{"compound": "SnSi4CGe4", "space_group": "I-4m2", "system": "B atom occupying a C lattice site, substituted fraction x = 1/5", "method": "r2SCAN+SOC", "substitution energy [eV]": -1.3}
{"compound": "Ru5Rh2Al7", "space_group": "P2/m", "system": "Co atom occupying a Rh lattice site, substituted fraction x = 1/4", "method": "HSE", "remark": "doubtful: it includes the strain energy of another functional's geometry", "substitution energy [eV]": 2.0}
{"compound": "MgCd3S4", "space_group": "P-4m2", "system": "Cl substituting for S (next to 2 Cd and 2 Mg), 1 in 16", "method": "GGA-PBEsol", "substitution energy [eV]": 0.6}
{"compound": "Co2HfSi2", "space_group": "I4/mmm", "system": "Ag atom occupying a Co lattice site, substituted fraction x = 1/10", "method": "r2SCAN+rVV10", "substitution energy [eV]": 2.6}
{"compound": "InSbF6", "space_group": "C2/m", "system": "Pb substituting for In, 1 in 4", "method": "r2SCAN+rVV10", "remark": "doubtful: the cells may differ in a second way, such as a distortion that only some of them made, so their differences needn't come from the stated change", "substitution energy [eV]": 1.8}
{"compound": "CaLaPt4In2", "space_group": "P-6m2", "system": "Pd atom occupying a Pt lattice site (next to 3 Ca, 3 In, 1 La and 4 Pt), substituted fraction x = 1/16", "method": "GGA-PBEsol", "substitution energy [eV]": 0.1}
{"compound": "Zn2Mo3O8", "space_group": "P63mc", "system": "Si substituting for O (next to 2 Mo and 1 Zn), 1 in 16", "method": "HSE", "remark": "doubtful: it includes the strain energy of another functional's geometry", "substitution energy [eV]": 4.0}
{"compound": "YIr3B2", "space_group": "P6/mmm", "system": "C atom occupying a B lattice site, substituted fraction x = 1/12", "method": "GGA-PBEsol", "substitution energy [eV]": 2.2}
{"compound": "ZrTi4Ir", "space_group": "C2/m", "system": "Hf atom occupying a Ti lattice site (13-fold site), substituted fraction x = 1/24", "method": "GGA-PBEsol", "substitution energy [eV]": 0.3}
{"compound": "TiCoPtAl", "space_group": "I-4m2", "system": "Ta atom occupying a Ti lattice site, substituted fraction x = 1/8", "method": "GGA-PBEsol", "substitution energy [eV]": 1.1}
{"compound": "Hf3Ti3C2N4", "space_group": "P4mm", "system": "O atom occupying a N lattice site (site 3 of 4), substituted fraction x = 1/16", "method": "GGA-PBEsol", "remark": "doubtful", "substitution energy [eV]": -1.6}
{"compound": "LaAg2Al3", "space_group": "P6/mmm", "system": "Hf atom occupying a La lattice site, substituted fraction x = 1/9", "method": "GGA-PBEsol", "remark": "doubtful", "substitution energy [eV]": 2.2}
{"compound": "Th3P4-type La3Se4", "system": "Br atom occupying a Se lattice site, substituted fraction x = 1/16", "method": "r²SCAN", "substitution energy [eV]": 0.9}
{"compound": "alpha-AgGaO2", "system": "Ge atom occupying an O lattice site, substituted fraction x = 1/14", "method": "PBEsol+D3(BJ)", "remark": "doubtful: it includes the strain energy of another functional's geometry", "substitution energy [eV]": 6.4}
{"compound": "FeSi2", "space_group": "Cmce", "system": "Li atom occupying a Fe lattice site (site 1 of 2), substituted fraction x = 1/8", "method": "MS-B86bl", "remark": "doubtful: the cell isn't fully relaxed", "substitution energy [eV]": 3.4}
{"compound": "WAl4", "space_group": "Cm", "system": "Mo atom occupying a W lattice site (10-fold site), substituted fraction x = 1/6", "method": "HSE", "substitution energy [eV]": -0.6}
{"compound": "hcp Mg", "space_group": "P63/mmc", "system": "Ag on a lattice site, substituted fraction x = 1/36", "method": "GGA-PBEsol", "remark": "doubtful", "substitution energy [eV]": -0.3}
{"compound": "Cu", "system": "Mo on a lattice site, substituted fraction x = 1/27", "method": "r²SCAN", "remark": "doubtful", "substitution energy [eV]": 2.2}
{"compound": "Cd5ZnS5Te", "space_group": "P3m1", "system": "Ga atom occupying a Cd lattice site (site 1 of 5), substituted fraction x = 1/20", "method": "GGA-PBEsol", "substitution energy [eV]": 0.8}
{"compound": "MgLaY", "space_group": "I4mm", "system": "In atom occupying a Mg lattice site, substituted fraction x = 1/9", "method": "GGA-PBEsol", "substitution energy [eV]": -0.9}
{"compound": "CdSnS2", "space_group": "P4/mmm", "system": "Ga atom occupying a Sn lattice site, substituted fraction x = 1/8", "method": "r2SCAN+rVV10", "substitution energy [eV]": -0.1}
{"compound": "CaCuIn2", "space_group": "Cmcm", "system": "Sr atom occupying a Ca lattice site, substituted fraction x = 1/8", "method": "vdW-DF2", "remark": "doubtful: it includes the strain energy of another functional's geometry", "substitution energy [eV]": 0.0}
{"compound": "Sr2Ag3AlSn4", "space_group": "C222", "system": "K atom occupying a Sr lattice site, substituted fraction x = 1/6", "method": "GGA-PBEsol", "substitution energy [eV]": 1.4}
{"compound": "Pt2SSe3", "system": "Al substituting for Pt (next to 6 Se) in a sheet, 1 in 12", "method": "r2SCAN+rVV10", "remark": "doubtful: it includes the strain energy of another functional's geometry", "substitution energy [eV]": -0.7}